Calculated properties

LAK on r2SCAN geometries gives a Zn atom (bonded to 4 O; to 5 O without the defect; 3.99 Å from the defect) at an O vacancy holding two H (charge +2; as one H on metal and a hydroxyl; the missing O was bonded to 1 Ga and 3 Zn; nearest metals Zn at 1.9 Å, Zn at 2.0 Å, Zn at 2.3 Å, Ga at 3.1 Å and Zn at 3.4 Å) in amorphous In-Ga-Zn oxide (In:Ga:Zn = 2:1:3) (remark: such values missed their lab check; a learned potential made the glass) a nuclear quadrupole coupling constant C_Q of ⁶⁷Zn of 40.2 MHz. r2SCAN gives an O atom (bonded to 1 In and 2 Ga; 3.85 Å from the defect) at an O vacancy holding one H (charge -1; as H on metal; the missing O was bonded to 1 In and 2 Ga; nearest metals Ga at 1.6 Å, In at 1.7 Å, Ga at 2.2 Å, Ga at 3.3 Å and In at 3.4 Å) in amorphous indium-gallium oxide (1:5 In:Ga) (remark: not checked against measurements; a learned potential made the glass; metals trap two of the electrons, and in HSE06 such forms are almost never as stable as charge +1; includes a lasting rearrangement of the glass; without the cell's charged background, about 0.2 eV higher per unit of positive charge; with the core hole its sign may differ) an O 1s XPS binding energy shift (initial-state approximation) referenced to the mean of all O sites in the defect-free film of 0.21 eV and an initial-state O 1s core-level binding energy shift relative to the same atom in the defect-free structure of 0.08 eV. r2SCAN on HSE06 geometries predicts that a Ge–Y defect pair (GeLa–YLa) in hexagonal La2O3 (charge 0, spin 1/2, about Cs symmetry, nucleus: La with 7 O at 2.34 to 2.70 Å, 3.45 Å from the atom with the most spin, mean of 2 alike) (remark: this charge is never the stable one; the isotropic part lacks core polarization) has a ¹³⁹La isotropic hyperfine coupling constant of 17.0 MHz and an anisotropic HF constant b of ¹³⁹La (defined by A∥ = a + 2b) of 0.77 MHz. r2SCAN+rVV10 predicts that the reaction H2Se(g) → SeH* + H* (dissociative adsorption) at neighbouring atoms of two dimers in one row (bare Ge and bare Ge) on 2×1-reconstructed clean Ge(001) (2.56 nm² surface cell) (remark: not checked against measurements) has a reactant adsorption energy (negative if bound) of -0.87 eV and a reaction energy with the separated reactants as the zero of energy, to the product of -1.72 eV. r2SCAN gives an O atom (neighbours Ga at 1.87 Å (which has 4 O), Ga at 1.92 Å (4 O), In at 2.33 Å (6 O), In at 2.34 Å (5 O); 2.58 Å from the defect) at an O vacancy (charge +2; the missing O was bonded to 2 In and 2 Ga; nearest metals Ga at 2.2 Å, Ga at 2.3 Å, In at 2.3 Å, In at 2.4 Å and Ga at 3.6 Å) in amorphous In-Ga oxide (In:Ga = 3:1) (remark: such values missed their lab check; a learned potential made the glass) an electric quadrupole coupling constant C_Q of the O-17 nucleus of 3.49 MHz and a quadrupole asymmetry parameter η of 0.11. RPBE//rev-vdW-DF2 gives the Al(CH3CH(CH2)CH3)3Br adsorbate on the Al-terminated ZrAl3(110) surface (D0₂₃ structure) (remark: the same calculation in rev-vdW-DF2 missed its lab check) a formation energy taking Al(s), HBr(g), CH4(g) and H2(g) as the reference states of 8.49 eV. r2SCAN+rVV10 gives a Cl atom (in Cl2OW; bonded to W, and to Al of the surface) of reacted WOCl4 (split into Cl2OW (on Al and O) and 2 × Cl (on Al)) on bare (0001) surface of α-Al2O3 (adsorbed at a surface density of 0.73 × 10¹⁴ per cm²) (remark: other products may be lower) a bonded Cl–W distance of 2.57 Å, a d(Cl–Al_surf) of 2.19 Å and a Δz above the uppermost heavy atom of the adsorbate-free surface of 2.6 Å. TASK on r2SCAN+rVV10 geometries gives the TiN/o-Hf0.5Zr0.5O2/TiN stack in short circuit ((001)-oriented Pca2_1 film, Ti-terminated (111) electrodes) (8 cation planes thick, ordered alloy, rock-salt TiN strained to fit the film, abrupt single-domain model, polarization counted from cubic fluorite, with W in place of all the outermost cations and 1 O added for each outermost cation at its top interface, polarized away from the top interface) (remark: not checked against measurements; the film became distorted at an interface) an E⊥ in the film (normal to the film plane, negative if opposing P) of -11.7 MV/cm. PBEsol on r2SCAN geometries gives Au incorporated on the Al sublattice (AuAl) in cubic Mo3Al [Pm-3n, #223] (remark: not checked against measurements) a solution energy of Au relative to bulk Au and bulk Al of 1.50 eV. r2SCAN+rVV10 gives the ligand transfer F* + SiCl4 → Cl* + SiFCl3, which hands Cl to a top Ga atom (originally bonded to 3 N and 3 F) on GaN(0001) with 75 % F coverage relative to top-layer Ga (1.40 nm² surface cell) (remark: the polar slab has an unscreened field) a ΔZPE of adsorption before reaction of 0 eV. r2SCAN predicts that indium in place of an ruthenium atom in amorphous Ru80P20 (mean of the per-site values) (remark: a learned potential made the glass) has a QB(In) of 0.66 e, a volume assigned to indium by Bader partitioning of the charge density of 14.1 Å^3, an In magnetic moment of 0 μB and a dNN of In of 2.64 Å. RPBE ΔSCF on r2SCAN+rVV10 geometries predicts that an N atom (bonded to 2 H and C, and to Mo of the surface; donating an H bond to O) of intact adsorbed (3-aminopropyl)triethoxysilane on bare Mo(110) surface (adsorbed at a surface density of 0.65 × 10¹⁴ per cm²) (remark: not checked against measurements) has a core-level N 1s binding-energy shift (relative to N bonded to 2 H and C in gaseous APTES, after adding the adsorbate-free surface's work function) of 0.06 eV.